First-principles data

compound  system  method  remark  result
Ru(10-10) + 1.1 Br nm⁻² (terrace)  etch step *Ru + *Br → RuBr(g) (the Ru is an adatom, and takes Br from the terrace), A = 0.92 nm² per surface cell  RPBE//r2SCAN+rVV10  not checked against measurements; another form of the site takes a further ligand with no barrier; its electronic state is in doubt; r2SCAN+rVV10's magnetism here may be an artefact; the open-shell product is less sure  reaction energy (to the separated products) 5.37 eV
dissociation of adsorbed CHCHCHCC into adsorbed CHCHCH and C2 on Al/Cu-terminated η2-CuAl(001) (axis setting b < c < a)  -  r2SCAN+rVV10//rev-vdW-DF2  not checked against measurements; the surface itself rearranges  reaction energy (each species adsorbed separately) 0.12 eV
reaction Hf(cyclo[CCHCHCHCH])(NH)* → Hf(cyclo[CCHCHCHCH])* + NH* on Hf/N-terminated HfN(100)  -  RPBE//rev-vdW-DF2  this method puts whole depositions too far uphill  reaction energy (each species adsorbed separately) 1.80 eV
reaction Ni(tmeda)Cl2* + O* → Ni(CH3N(CH3)CH2CHN(CH3)CH3)Cl2* + OH* on Ni(111)  tmeda: tetramethylethylenediamine  optB88-vdW//rev-vdW-DF2  this method puts whole depositions too far uphill  reaction energy (each species adsorbed separately) -0.47 eV